Computed values

## InGaZnO4 (P2/m), vacancy of O next to a vacancy of O, Ga and Zn ordered in rows, charge +1, spin 1/2, on the O site with 3 In and 1 Zn at a mean 2.12 Å and the O site with 3 In and 1 Zn at a mean 2.12 Å, about C2h symmetry, nucleus: O with 2 Ga at 1.90 to 1.91 Å and 1 Zn at 1.95 Å, 3.21 Å from the atom with the most spin, mean of 2 alike
HSE06 results
remark: this charge is never the stable one
net p spin on the atom (in its PAW sphere): 0.014 electrons

## elemental silicon (Si), Ga_Si-Ga_Si complex, M_tot = 1 μ_B at q = -1, M_tot = 0 μ_B at q = -2
DD-r2SCAN results
remark: the pair isn't bound at some charges; such values missed their lab check
emission width at 0 K (hole capture at charge -2): 0.15 eV

## germanium (Ge), Ga_Ge-In_Ge complex, M_tot = 1 μ_B at q = -1, M_tot = 0 μ_B at q = -2
HISS + one-dimensional multiphonon theory with HSE06 coupling results
remark: the pair isn't bound at some charges; from an extrapolated curve; other routes probably dominate; such values missed their lab check badly, and real capture can be far faster
direct multiphonon capture cross-section at 300 K (hole capture at charge -2): 1.1e-16 cm²

## carbon (C) (Fd-3m), Na_i defect, net charge -1 e
HSE06 results
remark: from a small supercell, whose images affect the defect strongly
distance from Na to C (the 2 nearest C): 1.72 Å
stretching force constant between Na and C (the 2 nearest C): 28.9 eV/Å²
distance from Na to C (the 3rd to 4th nearest C): 1.80 Å
stretching force constant between Na and C (the 3rd to 4th nearest C): 20.7 eV/Å²
distance from Na to C (the 5th nearest C): 1.83 Å
stretching force constant between Na and C (the 5th nearest C): 22.7 eV/Å²